Computed values

Crystal  Symmetry  System  Method  Remark  Result
D022 Ni3V  -  (001) plane strained biaxially by +1.5%, remaining dimensions unchanged  DFT (PBEsol)  -  density of states within about 0.2 eV of the Fermi energy 0.678 states/eV per atom; ⟨vF⟩ 2.657 10⁵ m/s; total energy per atom referenced to zero strain 7.873 meV atom⁻¹; average in-plane normal stress (+ tensile, − compressive) 7.511 GPa
CuAu-ordered AlCuSe2  P-4m2  uniaxial strain ε = +1.6% along [110]  HSE06+D3  without LO-TO splitting  highest Γ-point phonon frequency 382 cm⁻¹